Simulation summary

1. TiReFeCo(110) surface (space group P4mm), 4.2 Å thick film: DFT (LDA) electronic DOS in a window of about ±0.2 eV centered on the Fermi energy 1.318 states/eV per atom, spin polarization ratio near the Fermi energy -16.21 %, maximum spin magnetic moment on a single atom 1.521 Bohr magnetons
2. 1T-TiTe2 (space group P-3m1), sheet, 4 layers: DFT (LDA) electronic DOS in a window of about ±0.2 eV centered on the Fermi energy 0.482 states/eV per atom
3. Nb3V (space group Pmma), (100) surface, 9.6 Å film: DFT-PBEsol electronic DOS in a window of about ±0.2 eV centered on the Fermi energy 1.097 states/eV per atom
4. ordered W0.5Mo0.5(010) surface (space group Imma), 8.9 Å thick film: DFT-PBEsol (remark: doubtful) electronic DOS in a window of about ±0.2 eV centered on the Fermi energy 0.922 states/eV per atom
5. W3Mo4 (space group C2/m), (110) surface, 12.9 Å film: optB88-vdW electronic DOS in a window of about ±0.2 eV centered on the Fermi energy 0.740 states/eV per atom
6. Ni2AlAs(010) surface (space group Pmc21), 5.6 Å thick film: DFT-PBE electronic DOS in a window of about ±0.2 eV centered on the Fermi energy 0.583 states/eV per atom
7. niobium monocarbide (space group P63/mmc): DFT (LDA) electronic DOS in a window of about ±0.2 eV centered on the Fermi energy 0.464 states/eV per atom, mean magnitude of the group velocity on the Fermi surface 5.814 10⁵ m/s
8. platinum ditelluride(11-20) surface (space group P-3m1), 4.1 Å thick film: DFT-PBE (remark: doubtful) electronic DOS in a window of about ±0.2 eV centered on the Fermi energy 0.570 states/eV per atom
9. rock-salt InN (space group Fm-3m): DFT-PBEsol electronic DOS in a window of about ±0.2 eV centered on the Fermi energy 0.018 states/eV per atom
10. ZrTa2Ga9 (space group C2/m), (100) surface, 6.9 Å film: DFT-PBEsol electronic DOS in a window of about ±0.2 eV centered on the Fermi energy 0.633 states/eV per atom
11. PdAu, thin (11-20)-oriented layer, approx. thickness: 8 Å, orientation: {110} (parent cubic basis): DFT-PBEsol electronic DOS in a window of about ±0.2 eV centered on the Fermi energy 1.027 states/eV per atom
12. Pt2CuZn (space group Fm-3m): DFT-PBEsol electronic DOS in a window of about ±0.2 eV centered on the Fermi energy 0.172 states/eV per atom, mean magnitude of the group velocity on the Fermi surface 9.790 10⁵ m/s
13. B20 nickel monosilicide(001) surface (space group P213), 6.7 Å thick film: DFT (LDA) electronic DOS in a window of about ±0.2 eV centered on the Fermi energy 0.378 states/eV per atom
14. Hf4NbC5 (space group I4/mmm): rev-vdW-DF2 electronic DOS in a window of about ±0.2 eV centered on the Fermi energy 0.205 states/eV per atom
15. MnZnTe2(10-10) surface (space group P-3m1), 3.6 Å thick film: DFT (LDA) electronic DOS in a window of about ±0.2 eV centered on the Fermi energy 0.503 states/eV per atom, spin polarization ratio near the Fermi energy 15.16 %, maximum spin magnetic moment on a single atom 4.289 Bohr magnetons
16. ordered NbAs0.5P0.5 (space group Imm2): RPBE (remark: doubtful) electronic DOS in a window of about ±0.2 eV centered on the Fermi energy 0.171 states/eV per atom, mean magnitude of the group velocity on the Fermi surface 3.130 10⁵ m/s
17. BaSrCuO3 (space group Imm2): DFT-PBEsol electronic DOS in a window of about ±0.2 eV centered on the Fermi energy 0.119 states/eV per atom
18. lanthanum, thin (0001)-oriented layer, thickness ≈ 12 Å: DFT (LDA) electronic DOS in a window of about ±0.2 eV centered on the Fermi energy 1.891 states/eV per atom
19. Hf3TaSe8 (space group C2/m), isolated sheet, number of layers: 2: DFT (LDA) electronic DOS in a window of about ±0.2 eV centered on the Fermi energy 0.295 states/eV per atom
20. BaSrMg2, (010) film, about 8 Å thick (on the ordered crystal's own axes), with La for the outermost Ba: DFT-PBEsol electronic DOS in a window of about ±0.2 eV centered on the Fermi energy 1.138 states/eV per atom
21. TaWMo, (100) film, about 8 Å thick (on the ordered crystal's own axes), with Re for the outermost Mo: DFT (LDA) electronic DOS in a window of about ±0.2 eV centered on the Fermi energy 0.993 states/eV per atom
22. CeRuPO (space group P4/nmm): DFT-PBE electronic DOS in a window of about ±0.2 eV centered on the Fermi energy 0.275 states/eV per atom, spin polarization ratio near the Fermi energy -4.46 %, maximum spin magnetic moment on a single atom 1.014 Bohr magnetons
23. gamma-TiCu (space group P4/nmm): DFT-PBEsol electronic DOS in a window of about ±0.2 eV centered on the Fermi energy 0.623 states/eV per atom, mean magnitude of the group velocity on the Fermi surface 3.799 10⁵ m/s
24. L12 MnPt3 (space group Pm-3m): DFT (LDA) electronic DOS in a window of about ±0.2 eV centered on the Fermi energy 0.902 states/eV per atom, spin polarization ratio near the Fermi energy 38.25 %, maximum spin magnetic moment on a single atom 3.447 Bohr magnetons; vs experiment: ordered moment 3.6 μB (Cu3Au type, for Mn, 77 K, atomically ordered)